{"formula": "TaW7", "sg": "P-4m2", "xc": "PBEsol", "E_form [eV per atom]": 0.06}
{"formula": "PdNiSn", "sg": "P-62m", "xc": "MACE-MPA-0 (machine-learned potential)", "E_form [eV per atom]": -0.30}
{"formula": "NbNiAl2", "sg": "P4/mmm", "xc": "PBEsol", "E_form [eV per atom]": -0.50}
{"formula": "WMoSiGe3", "sg": "Cm", "xc": "HSE06", "remark": "doubtful: it includes the strain energy of another functional's geometry", "E_form [eV per atom]": -0.14}
{"formula": "PtAgF6", "sg": "P-31c", "xc": "r2SCAN", "E_form [eV per atom]": -1.45}
{"formula": "Cd2ZnTe3", "sg": "C2", "xc": "GAM", "remark": "doubtful: it includes the strain energy of another functional's geometry", "E_form [eV per atom]": -0.34}
{"formula": "Ba2Ga2O5", "sg": "C2/m", "xc": "PBEsol", "E_form [eV per atom]": -2.33}
{"formula": "TiBiSe2", "sg": "P-6m2", "xc": "PBEsol", "E_form [eV per atom]": -0.82}
{"formula": "Y3NiSn5", "sg": "P-62m", "xc": "MACE-MPA-0 (machine-learned potential)", "E_form [eV per atom]": -0.59}
{"formula": "CrAl2", "sg": "I41/amd", "xc": "LDA", "remark": "doubtful: it includes the strain energy of another functional's geometry", "E_form [eV per atom]": -0.01}
{"formula": "Hf4TeSe3", "sg": "C2", "xc": "PBEsol", "E_form [eV per atom]": -1.09}
{"formula": "Fe2Al3Si", "sg": "Fd-3m", "xc": "AM05", "remark": "doubtful: it includes the strain energy of another functional's geometry", "E_form [eV per atom]": -0.48}
{"formula": "RuNiCu2", "sg": "R3m", "xc": "SOGGA", "remark": "doubtful: it includes the strain energy of another functional's geometry", "E_form [eV per atom]": 0.14}
{"formula": "MgZn2NiO4", "sg": "Cmmm", "xc": "PBEsol", "E_form [eV per atom]": -1.50}
{"formula": "CaAlSi", "sg": "I41md", "xc": "PBEsol", "E_form [eV per atom]": -0.40}
{"formula": "ZrNbMn4", "sg": "P-3m1", "xc": "MS1", "remark": "doubtful: it includes the strain energy of another functional's geometry", "E_form [eV per atom]": 0.02}
{"formula": "HfTiMn2Cu8Ga4", "sg": "I4/mmm", "xc": "GAM", "remark": "doubtful: it includes the strain energy of another functional's geometry", "E_form [eV per atom]": -0.25}
{"formula": "Ca3MgO12", "sg": "C2", "xc": "r2SCAN", "E_form [eV per atom]": -1.50}
{"formula": "IrB3", "sg": "P-6m2", "xc": "HSE06", "remark": "doubtful: it includes the strain energy of another functional's geometry", "E_form [eV per atom]": -0.02}
{"formula": "Sc5Co4Pd", "sg": "P4/mmm", "xc": "r2SCAN+rVV10", "E_form [eV per atom]": -0.38}
{"formula": "CsKS2", "sg": "P-62m", "xc": "r2SCAN", "E_form [eV per atom]": -1.11}
{"formula": "NbRu3Ni2Al4", "sg": "Amm2", "xc": "r2SCAN-L", "remark": "doubtful: it includes the strain energy of another functional's geometry", "E_form [eV per atom]": -0.61}
{"formula": "Al5AsTe3Se", "sg": "Imm2", "xc": "PET-OMAD-S (machine-learned potential)", "E_form [eV per atom]": -0.28}
{"formula": "Ti5TaN6", "sg": "C2/m", "xc": "r2SCAN", "E_form [eV per atom]": -1.81}
{"formula": "Pb5SnSe5S", "sg": "Pm", "xc": "PBEsol", "E_form [eV per atom]": -0.52}
{"formula": "MgRuNiGa", "sg": "F-43m", "xc": "MACE-MPA-0 (machine-learned potential)", "E_form [eV per atom]": -0.26}
{"formula": "Pd7InSb2", "sg": "I4/mmm", "xc": "PBEsol", "E_form [eV per atom]": -0.44}
{"formula": "Ti2MoAu", "sg": "Fm-3m", "xc": "LDA", "remark": "doubtful: it includes the strain energy of another functional's geometry", "E_form [eV per atom]": -0.31}
{"formula": "Fr2ScAgCl6", "sg": "Fm-3m", "xc": "PBEsol", "E_form [eV per atom]": -1.81}
{"formula": "Cs2SnHgBr6", "sg": "R-3", "xc": "HSE06", "E_form [eV per atom]": -1.26}
{"formula": "Li4Si2Se5S", "sg": "Cm", "xc": "PET-OMAD-S (machine-learned potential)", "E_form [eV per atom]": -0.89}
{"formula": "Ti7NbN8", "sg": "R-3m", "xc": "r2SCAN+D3(BJ)", "E_form [eV per atom]": -1.93}